{"compound": "ordered Mg0.5Zn0.5Se", "space_group": "No. 156", "method": "r²SCAN", "lattice parameter a [Å]": 4.103, "length of lattice vector c [Å]": 6.727, "ρ [g/cm^3]": 4.193, "mean nearest-neighbour (NN) spacing [Å]": 2.485, "closest atom–atom distance [Å]": 2.455}
{"compound": "L11 PtCu", "space_group": "R-3m", "experimental value": "a = 2.7, c = 12.9 Å (L1_1 (rhombohedral, ordered))", "method": "GGA-PBE", "lattice parameter a [Å]": 2.736, "length of lattice vector c [Å]": 12.96}
{"compound": "wurtzite MgTe", "space_group": "P63mc", "system": "Ga substituting for Mg, 5.56% Ga", "method": "GGA-PBEsol", "lattice parameter a [Å]": 4.566, "length of lattice vector c [Å]": 7.407, "average of the 4 shortest interatomic distances from the doping site [Å]": 2.793, "change in average atomic volume [%]": 0.074}
{"compound": "Ge2Si", "space_group": "No. 74", "system": "Al-on-Ge substitution (next to 4 Ge), 1 of 20 replaced", "method": "GGA-PBEsol", "lattice parameter a [Å]": 3.963, "b [Å]": 3.972, "length of lattice vector c [Å]": 16.76, "average of the 4 shortest interatomic distances from the doping site [Å]": 2.452, "change in average atomic volume [%]": 0.305}
{"compound": "Si2CGe", "space_group": "No. 160", "method": "GGA-PBEsol", "lattice parameter a [Å]": 3.508, "length of lattice vector c [Å]": 17.68, "ρ [g/cm^3]": 3.724, "mean nearest-neighbour (NN) spacing [Å]": 2.041, "closest atom–atom distance [Å]": 1.897}
{"compound": "Pd3Li3Al2", "space_group": "No. 25", "system": "Co-on-Pd substitution (site 1 of 2), 1 of 12 replaced", "method": "GGA-PBE", "lattice parameter a [Å]": 4.270, "b [Å]": 5.594, "length of lattice vector c [Å]": 4.764, "average of the 12 shortest interatomic distances from the doping site [Å]": 2.673, "change in average atomic volume [%]": -1.016}
{"compound": "SiMoN2", "space_group": "P3m1", "system": "Sn substituting for Si, 11.1% Sn", "method": "GGA-PBE", "lattice parameter a [Å]": 2.938, "length of lattice vector c [Å]": 5.825, "average of the 4 shortest interatomic distances from the doping site [Å]": 2.069, "change in average atomic volume [%]": 2.984}
{"compound": "L12 Ni3Pt", "experimental value": "a = 3.65 Å (L1_2)", "method": "GGA-PBE", "lattice parameter a [Å]": 3.654, "ρ [g/cm^3]": 12.63, "mean nearest-neighbour (NN) spacing [Å]": 2.584, "closest atom–atom distance [Å]": 2.584}